ZrS2 (space group P21/c), (001) surface, 15.6 Å film by GGA-PBEsol -> surface energy 0.92 J m-2
NiSb2(010) surface (space group Pnnm), 9.6 Å film by GGA-PBE -> surface energy 0.73 J m-2
Ge2SiC(11-20) surface (space group R3m), 3.5 Å film by PET-OMAD-S (machine-learned potential) -> surface energy 0.83 J m-2
ZnCd3S2Se2(11-20) surface (space group R3m), 4.1 Å film by PET-OMat-S (machine-learned potential) -> surface energy 0.20 J m-2
CoNi3B2 (space group Fmm2), (110) surface, 5.4 Å film by PET-OMat-S (machine-learned potential) -> surface energy 2.41 J m-2
WMo3 (space group R-3m), (0001) surface, 3.7 Å film by MACE-MPA-0 (machine-learned potential) -> surface energy 3.09 J m-2
SrBa2Si6(010) surface (space group C2/m), 6.0 Å film by GGA-PBEsol -> surface energy 0.72 J m-2
YB6 (space group Pm-3m), (111) surface, 4.7 Å film by GGA-PBEsol (remark: doubtful: it includes the strain energy of another functional's geometry) -> surface energy 1.75 J m-2
InI(010) surface (space group Cmcm), 6.2 Å film by GGA-PBEsol -> surface energy 0.14 J m-2
Ta2O5(110) surface (space group Cmmm), 14.9 Å film by optB88-vdW -> surface energy 0.88 J m-2
CrSi(001) surface (space group P213), 4.5 Å film by GGA-PBEsol (remark: doubtful) -> surface energy 2.13 J m-2
Mo2WSi6(001) surface (space group C222), 6.6 Å film by GGA-PBE (remark: doubtful: it includes the strain energy of another functional's geometry) -> surface energy 1.99 J m-2
body-centered cubic V(110) surface, 16.7 Å film by r²SCAN (remark: doubtful: it includes the strain energy of another functional's geometry) -> surface energy 2.64 J m-2 [measured: V (bcc, Im-3m): mean surface energy = 2.5 J/m²]
Cr3Si(110) surface (space group Fm-3m), 4.0 Å film by PET-OMat-S (machine-learned potential) -> surface energy 2.30 J m-2
Al3InP4(11-20) surface (space group P3m1), 9.9 Å film by LDA (remark: doubtful: it includes the strain energy of another functional's geometry) -> surface energy 0.88 J m-2
In2AsSb(11-20) surface (space group P3m1), 4.4 Å film by PBE+D3(BJ) (remark: doubtful: it includes the strain energy of another functional's geometry) -> surface energy 0.46 J m-2
VTa2N3(10-11) surface (space group P-62m), 9.6 Å film by LDA (remark: doubtful: it includes the strain energy of another functional's geometry) -> surface energy 2.85 J m-2
orthorhombic HfSrO3(001) surface (space group Pnma), 5.7 Å film by GGA-PBEsol -> surface energy 1.23 J m-2
LuBa2Cu3O6 (space group P4/mmm), (101) surface, 7.2 Å film by GGA-PBEsol -> surface energy 0.90 J m-2
AgCl (space group P63mc), (10-10) surface, 3.6 Å film by SevenNet-l3i5 (machine-learned potential) -> surface energy 0.07 J m-2
MoWN2(11-20) surface (space group P3m1), 8.7 Å film by GGA-PBE (remark: doubtful: it includes the strain energy of another functional's geometry) -> surface energy 1.29 J m-2
InSc2N3(100) surface (space group C2/m), 4.7 Å film by LDA -> surface energy 2.64 J m-2
rhombohedral CuLaO3(11-20) surface, 5.5 Å film by GGA-PBEsol -> surface energy 0.88 J m-2
Sc2AlN3 (space group I4/mmm), (001) surface, 19.6 Å film by LDA (remark: doubtful: it includes the strain energy of another functional's geometry) -> surface energy 1.25 J m-2
ZnMgO2(010) surface (space group Cm), 8.2 Å film by GGA-PBE (remark: doubtful: it includes the strain energy of another functional's geometry) -> surface energy 1.16 J m-2
zinc-blende GaBi (space group F-43m), (110) surface, 6.7 Å film by r²SCAN -> surface energy 0.42 J m-2
IrRu(11-20) surface (space group R-3m), 8.1 Å film by PW91 -> surface energy 3.12 J m-2
Zn4SSe2Te(11-20) surface (space group P3m1), 10.2 Å film by GGA-PBE -> surface energy 0.18 J m-2
HgZn5Te6 (space group Cm), (010) surface, 6.5 Å film by Stillinger-Weber (force field) -> surface energy 0.70 J m-2
PdPtSi(110) surface (space group F-43m), 10.1 Å film by PET-OMat-S (machine-learned potential) -> surface energy 1.19 J m-2
geikielite (MgTiO3) (space group R-3), (0001) surface, 13.9 Å film by BLYP (remark: doubtful: it includes the strain energy of another functional's geometry) -> surface energy 0.98 J m-2
corundum-type V2O3(0001) surface (space group R-3c), 7.2 Å film by AM05 (remark: doubtful: it includes the strain energy of another functional's geometry) -> surface energy 1.72 J m-2